First-principles data

[r2SCAN+rVV10 shifted to the HSE06 gap] C₅H₆CdCl₃N₃O₂ (C2/c, no. 15): static refractive index n(0) = 1.82, ε_inf = 3.32, index of refraction at 589 nm = 1.90, Δn (long-wavelength limit) = 0.372, optical birefringence at 589 nm = 0.460, V-number = 13
[r2SCAN] Pd4Au3Zn (I4/mmm): NN Pd–Au separation = 2.72 Å, NN Pd–Zn separation = 2.72 Å